Simulation summary

DFT-PBE run on ScAg3F2Cl4 (I4/mmm) finished: calculated band gap = 2.6 eV
HSE06@PBE run on MoSeTe, sheet finished: VBM depth below vacuum = 5.1 eV
DFT (r2SCAN) run on AlIn5Sb6 (P-4m2), at 6 GPa finished: volume per atom = 31 Å3/atom
DFT (LDA) run on InB4Sb5 (R3m) finished: enthalpy of formation = 0.4 eV per atom